At the r²SCAN level, interstitial Y in diamond cubic Si (Fd-3m) (net spin 1 μB at charge +2 and 2 μB at charge +1) (remark: the spin is unsure) shows a ΔQ in the one-dimensional configuration coordinate diagram (+2/+1) of 0.85 amu^½ Å and a largest single-atom relaxation between charge states +2 and +1 of 0.06 Å.

According to r²SCAN, Ge on Si's site next to a vacancy of N in beta-Si3N4 (P63/m) (on the N site with 3 Si neighbours at a mean 1.74 Å, net spin 0 μB at charge +1 and 1 μB at charge 0, in a metastable form at charge 0) has a ΔQ in the one-dimensional configuration coordinate diagram (+1/0) of 1.96 amu^½ Å and a largest single-atom relaxation between charge states +1 and 0 of 0.15 Å.